C4H4O2 (P21), under 1 GPa pressure
functional: HSE06+D3
mean electron mass: 1.64 electron masses

chalcopyrite BCuSe2 (I-42d), under 6 GPa pressure
functional: r²SCAN
mean electron mass: 0.41 electron masses

BiLaO6Pb2 (R-3)
functional: LDA
mean electron mass: 0.50 electron masses

GaO3Y (Pm-3m), at the lattice parameters of LaGaO3
functional: BEEF-vdW
mean electron mass: 0.56 electron masses

CdIn4P4S (R3m), +2% biaxial strain in the (0001) plane, other dimensions held
functional: GGA-PBEsol
mean electron mass: 0.04 electron masses

Ca3Ga3O14SbSi2 (P321), biaxially strained by +3% in the (0001) plane
functional: r²SCAN
mean electron mass: 0.44 electron masses

AsGeSe (Pnna)
functional: r2SCAN+rVV10
mean electron mass: 0.43 electron masses

PbHfS3 (R3c), -2.4% biaxial strain in the (0001) plane, other dimensions held
functional: GLLB-SC
mean electron mass: 0.42 electron masses